Calculated properties

Sc₄SeS₃Te₂ (Cm) by TM (remark: doubtful) => electron band mass 0.52 m_e
Al4SnSiSe2 (I-4) by HSE03 => electron band mass 0.35 m_e
Al₂Ga₂TeSeS₂ (Cm) by HLE16 (remark: doubtful) => electron band mass 0.39 m_e
In3Ga3Al2P2As6 (C2) by r2SCAN meta-GGA => electron band mass 0.08 m_e
Zn3Sn2SiO9 (C2) by DFT (PBEsol) => electron band mass 0.31 m_e
HfH₂Se₂ (C2/m) by DFT-LDA (remark: doubtful) => electron band mass 0.49 m_e
BiSbSeTe₂ (Cm), 2D slab, 2L by HISS => electron band mass 0.10 m_e
PbSbO₂I (Cmcm) by r2SCAN+rVV10 => electron band mass 0.36 m_e